| compound | symmetry | case | method | remark | result |
|---|---|---|---|---|---|
| AuIn2 | I4/mcm | - | PET-OMat-S (machine-learned potential) | doubtful: it relaxed to a cell whose proportions differ from the given one's by over 8% | shear modulus (VRH average) 10.50 GPa; VRH Young's modulus 29.54 GPa; elastic constant C11 80.21 GPa; elastic constant C12 50.09 GPa; elastic constant C13 42.98 GPa; elastic constant C33 57.45 GPa |
| AgHg2AlSe4 | I-42m | (100) surface, 15.0 Å film | HSE | - | IP 6.5 eV |
| In2GaPSb2 | I-4m2 | neutral Ga monovacancy (V_{Ga}), supercell of 30 atoms | r²SCAN | - | average nearest-neighbor outward relaxation at the defect site -0.335 Å; largest host-atom relaxation distance 0.342 Å |
| Mg3Zr2 | R-3m | - | r²SCAN | - | formation energy per atom 0.0 eV atom⁻¹ |
| Sc4Rh5In(110) | P4/mmm | t_film = 9.1 Å | HISS | doubtful: it includes the strain energy of another functional's geometry | surface energy γ 1.8 J m-2 |
| CaSnTeO6 | P312 | - | r²SCAN | - | electron band mass 0.42 mₑ |
| Nb4Pt | C2/m | (100) surface, 13.2 Å film | GGA-PBEsol | - | electronic DOS in a window of about ±0.2 eV centered on the Fermi energy 1.040 states/eV per atom |
| Fe4AlSi3 | P4/mmm | neutral Al vacancy, 32-atom cell | r²SCAN | - | average nearest-neighbor outward relaxation at the defect site -0.026 Å; largest host-atom relaxation distance 0.028 Å |